[GGA-PBEsol] tetragonal Ag2MnGeS4 [I-4, No. 82], parallel spins: largest spin moment on one atom = 4.090 μB
[GGA-PBEsol] monoclinic Rb2PbHfSe4 [P2/m, No. 10] (remark: doubtful): mean electron effective mass = 0.51 m_e
[mBJ] monoclinic Sr3Ca3HfO8 [C2/m, No. 12], +2% strain along the [001] axis, no transverse cell relaxation: computed band gap = 5.44 eV
[MACE-MPA-0 (machine-learned potential)] rhombohedral BeCd3S2Te2 [R3m, No. 160]: formation energy = -0.52 eV/atom